1. Se-substituted N dangling bond (two Ga and one Al back-bond) near the interface of SiO2 grown on the polar faces of Al0.25Ga0.75N, 1.1 Å into the Al0.25Ga0.75N from its (000-1) nitrogen-face interface with SiO2 (interface 2): hybrid DFT (HSE06) (remark: one site in one model; not checked against measurements) passivation reaction energy (negative if exothermic) exchanging atoms with trigonal Se and N2 molecules (Fermi level at mid-gap of Al0.25Ga0.75N) -0.74 eV
2. Ge(100)-(2×1)-H phase with all dimers doubly occupied as H–Ge–Ge–H, gain peak (mostly the symmetric C-H stretch of CH3 bonded to N) in the infrared difference spectrum (after less before, reacting groups only, field normal to the surface, 20 cm-1 line width) of the step Ge-H* + Hf(NEtMe)4 → Ge-Hf(NEtMe)3* + HNEtMe, supercell cross-section 1.3 nm²: r2SCAN+rVV10 (remark: not checked against measurements; the product may have lower forms) IR intensity gain per cell, expressed as a single line of equal peak height 8.2 km/mol
3. hydroxylated monoclinic HfO2(001) (bridging OH density 7.6 nm⁻²), band of the Mo-O stretch of O bonded to Mo (one mode per cell) at the reacting site after the step O-H* + O-MoO2Cl* → (O)2MoO2* + HCl (earlier: MoO2Cl2 binds at O-H and loses Cl as HCl), supercell cross-section 1.1 nm²: DFT (PBEsol) (remark: not checked against measurements; the product may have lower forms) IIR per cell (E ⊥ surface) 100 km/mol
4. the aqueous cleavage of the Si-Si bond of SiHF2-SiH3 (a cluster model of silicon) by OH⁻ with N(CH3)4⁺, 3 further explicit waters, etchant at 1 mol/L, its parts already together, associative path: r2SCAN-D4/SMD//B3LYP-D4 (remark: this method missed its lab check; no saddle was found, so a constrained structure stands in for it) G(TS1) − G(separated reactants) for Si–O formation at 25 °C 25.6 kJ mol⁻¹
5. alpha-SnO [P4/nmm], interstitial H next to interstitial H, charge 0, C4v symmetry, local vibrational mode: the highest of 3, mainly a stretch of H-H: HSE06 at r2SCAN's lattice harmonic vibrational wavenumber 4119 1/cm
6. CH3N(CH3)CH2CH2* → N(CH3)2* + C2H4* on Al-terminated Ni2Al3(10-11): rev-vdW-DF2 length of the breaking C-N bond in the transition state 2.46 angstrom, imaginary frequency of the transition state (magnitude, rigid slab) 140 1/cm, transition-state net Bader charge of the adsorbate -0.96 e, zero-point energy correction to the forward activation energy -0.15 eV
7. bare Al(111), N atom (bonded to 2 C and Hf, and to Al of the surface; one of 2 alike) of intact adsorbed Hf(NEtMe)4, coverage 0.69 per nm²: PBEsol ΔSCF on r2SCAN+rVV10 geometries (remark: its lab check passed, but had no case like this) EB(N 1s) (EF = 0, calibrated to one experimental line) 398.84 eV
8. wurtzite AlN [P63mc], Ag on Al's site, charge 0, spin 1, about C1 symmetry, nucleus: N with 3 Al at 1.88 Å and 1 Ag at 2.17 Å, 3.42 Å from the atom with the most spin: DD-PBE0 on HSE06 geometries ¹⁴N isotropic hyperfine coupling constant 10.5 MHz, ¹⁴N dipolar HFCC A_dip (A∥ = A_iso + 2A_dip) 10.3 MHz, ¹⁴N nuclear quadrupole coupling constant 3.77 MHz, atomic spin population (Voronoi partitioning) 0.426 electrons
9. oxygen vacancy near the interface between Al2O3 and In-terminated InAs(001), 0.4 Å into the amorphous Al2O3 from interface 1, the upper cation-terminated (001) face of InAs against Al2O3, total charge 0, reaction: the O vacancy + H2 → 2 H on its cations: HISS (remark: one path at one site in one model; the H2 is bound to the site; an end point may not be fully relaxed; may include a change elsewhere in the stack; the reactants have a lower arrangement; not checked against measurements) forward barrier height 0.19 eV, energy of the final state relative to the initial state -0.95 eV
10. zinc-blende SiGe [F-43m], Zn in an interstitial position, an ordered alloy, charge +1, spin 1/2, about Td symmetry, nucleus: Ge with 4 Si at 2.40 Å, 4.81 Å from the atom with the most spin, mean of 4 alike: PBEsol on HSE06 geometries (remark: another electronic state than HSE06's; not a gapped ground state in this method; the isotropic part lacks core polarization) ⁷³Ge Fermi contact hyperfine interaction 0.20 MHz, ⁷³Ge dipolar hyperfine constant T (A∥ = a_iso + 2T) 0.00 MHz
11. Zn3MgSe4 [P-43m], Sc at the Zn position, ordered compound, μi set to the pure elements: hybrid DFT (HSE06) (remark: a lower state may be missing; a hybrid suits this metal reservoir poorly; not checked against measurements) formation energy ΔEf with the Fermi level at the center of the bandgap -1.82 eV, ground-state defect charge for EF − EV = Eg/2 1 e, formation energy E_f of the defect with charge +1 for a Fermi level at the top of the valence band -3.14 eV
12. amorphous multicomponent oxide with In, Ga and Zn cations in a mole ratio of 1:2:1, O atom (bonded to 2 Ga and 2 Zn at 1.85 to 2.17 Å), sample 8, generated by quenching, no defect introduced: HSE06 on r2SCAN geometries (remark: such values missed their lab check; a learned potential made the glass) C_Q(¹⁷O) -2.19 MHz
13. CH3CH2OH(ads) → CH3CHOH(ads) + H(ads) on MeCp-covered Ir(111) (1.9 MeCp/nm²), cell cross-section 1.61 nm^2: harmonic transition-state theory on r2SCAN+rVV10//rev-vdW-DF2 (remark: the same calculation in rev-vdW-DF2 missed its lab check on clean surfaces' barriers; any barrier to entering the layer is left out) log10(sr) at 300 °C, with sr the reactive sticking coefficient without blocking by the layer -1.7
14. interstitial B at the metastable form of the coincidence interface of C54 TiSi2(001) with N-terminated wurtzite AlN(000-1), one solute atom per 0.79 nm², matched at 4:9 surface cells, rotated by 0.1°, AlN strained by 2.5% and 1.9%, with a the shortest axis and c the longest: DFT (r2SCAN) (remark: not checked against measurements; an idealized interface, with no sites tried inside the AlN; the clean interface may be only metastable; may not be fully relaxed; the conductor would break within itself first; the fracture surfaces are metastable; includes a transfer of charge that parted faces wouldn't have) E_seg^FS, interstitial solute from bulk TiSi2 to the AlN fracture surface (negative = bound) -3.84 eV
15. gaseous YCp(SiH3), name: (cyclopentadienyl)(silyl)yttrium: ωB97M-V//ωB97X-D3(BJ) (remark: not checked against measurements) EA_adiab 0.93 eV
16. Al3Ru2 [I4/mmm], vacancy-assisted Bi migration, starting from Bi_Ru + V_Ru, lowest-energy pair with Bi moved to the Al site: RPBE on r2SCAN geometries (remark: not checked against measurements; the host rearranges differently round the pair and the lone vacancy) vacancy–solute binding energy, positive for attraction 0.67 eV
17. Ca/Ge co-substituted wurtzite GaN with cation-site fractions of 4.17% Ca and 4.17% Ge, stress-free, single Ga44Ca2Ge2N48 special quasirandom structure, collective polarization reversal through the hexagonal-BN-like intermediate: DFT-LDA (remark: not checked against measurements) polarisation switching barrier 454.0 meV per formula unit, end-point energy difference of the switching path (final minus initial) at fixed dopant arrangement 1.7 meV per formula unit, spontaneous polarization Ps (half the switched charge along c) 134.6 μC cm⁻²
18. monoclinic zirconia [P21/c], N at the O position complexed with Nb at the Zr position, charge +1, spin 1/2, on the O site with 3 Zr at a mean 2.09 Å, about C1 symmetry, nucleus: O with 3 Zr at 2.03 to 2.18 Å, 2.81 Å from the atom with the most spin: hybrid DFT (HSE06) (remark: this charge is never the stable one) local p-channel spin population (PAW-sphere projection) 0.024 electrons
19. rhombohedral bismuth selenide, Mo at the Bi position: DD-RSH-CAM (remark: this method missed its lab check) only stable charge state 0.00 e
20. H-covered Ge(001)-2×1, neutral N atom on Ge's site, periodic surface cell, 1.28 nm²: r2SCAN+rVV10 (remark: this method missed its lab check; may include the trapping of the dopant's carrier) surface-layer segregation energy, referenced to the ninth layer, negative if favourable -1.48 eV, E_seg, 9th → 3rd layer, under a dimer row (negative if favorable) -0.59 eV, ΔE(9→4) under a dimer row, negative when favorable -0.33 eV, segregation energy from the ninth to the sixth atomic layer, negative if favourable -0.03 eV, ΔE_seg(9→1), site H lost to the gas phase as ½ H2, negative = favourable -1.20 eV
21. reaction AlH2(EtCp)* → AlH2* + (EtCp)* on Al/Co-terminated CoAl(110): optB88-vdW//rev-vdW-DF2 (remark: the same calculation in rev-vdW-DF2 missed its lab check; an adsorbate's ring lies on the surface, and has nearly left its metal; the saddle has no imaginary mode on a rigid slab) activation energy from the adsorbed reactant 0.58 eV
22. bare Rh(111), Cl atom (bonded to 3 Rh of the surface) of reacted SiHCl3 (split into Cl2Si (on Rh), H (on Rh) and Cl (on Rh)), coverage 1.01 per nm²: r2SCAN+rVV10 (remark: other products may be lower) smallest r(Cl–Rh) to a substrate atom 2.40 angstrom, maximum bond length r_max(Cl–Rh_surf) 2.44 angstrom, height relative to the topmost heavy atom of the surface before adsorption 1.9 angstrom
23. HfF4(-111) facet, reaction HfCl2* + F* + SiCl4(g) → HfCl3* + SiFCl3(g) at a top Hf atom (originally bonded to 6 F), 1.78 nm^2 surface supercell: RPBE//r2SCAN+rVV10 (remark: not checked against measurements; a state may be metastable) energy of reaction for ligand uptake 0.19 eV
24. water-induced Si–Si bond scission in the SiH(SiH3)2-SiH3 cluster model of silicon in aqueous solution, extra explicit H2O: 4, medium: pure water, mechanism: direct with no adduct: ωB97M-V/SMD//B3LYP-D4 (remark: this method missed its lab check; the change with temperature is unreliable) activation free energy at 80 °C (largest rise from the reactants or any earlier minimum) 156.7 kJ mol⁻¹, log10 k (Eyring, per bond, k in s⁻¹, 80 °C, pure water) -10.3, activation free energy at 160 °C (largest rise from the reactants or any earlier minimum) 170.9 kJ mol⁻¹, log10 k (Eyring, per bond, k in s⁻¹, 160 °C, pure water) -7.7